{"compound": "Sr7V2O6(PO4)2P2", "space_group": "P-3m1", "method": "r2SCAN+U", "calculated energy gap [eV]": 2.17}
{"compound": "MgMnNbVO6", "space_group": "R3", "method": "r²SCAN", "max. atomic moment [μ_B]": 4.03, "spontaneous magnetization [T]": 0.32}
{"compound": "AgV3O7", "space_group": "C2", "method": "GGA-PBE", "max. atomic moment [μ_B]": 1.19, "spontaneous magnetization [T]": 0.16, "magnitude of the spin polarization at the Fermi level [%]": 100, "energy of the lowest non-ferromagnetic order relative to the ferromagnetic state [meV per magnetic atom]": 22}
{"compound": "BaFe2Ti2O8", "space_group": "C2/m", "method": "r2SCAN+U", "volume per atom [Å^3/atom]": 11.8}
{"compound": "CaBi2F8", "space_group": "I4/mmm", "method": "HSE", "calculated energy gap [eV]": 5.13}
{"compound": "Dy3MgC", "space_group": "Pm-3m", "method": "r2SCAN+rVV10", "dysprosium d-orbital projected density of states at the Fermi energy [per eV per Dy atom]": 0.49}
{"compound": "Sr2MnTaO6", "space_group": "I4/m", "method": "r2SCAN+U+rVV10", "max. atomic moment [μ_B]": 3.30, "spontaneous magnetization [T]": 0.00, "energy of the lowest non-ferromagnetic order relative to the ferromagnetic state [meV per magnetic atom]": -6}
{"compound": "BaSrF4", "space_group": "P4/mmm", "method": "r²SCAN", "E_form [eV per atom]": -4.20}